Compound	Case	Method	Remark	Isotropic hyperfine coupling A_iso of the ⁷³Ge nucleus [MHz]	⁷³Ge axial hyperfine parameter b (defined by A∥ = a + 2b) [MHz]
germanium (Ge)	V_Ge–P_Ge pair, at the measured lattice, charge -2, spin 1/2, about Cs symmetry, nucleus: Ge with 4 Ge at 2.46 to 2.51 Å, 4.43 Å from the atom with the most spin, mean of 2 alike	r²SCAN on HSE06 geometries	probably depends on the cell's size; sensitive to the k-mesh; the isotropic part lacks core polarization	-8.34	-0.93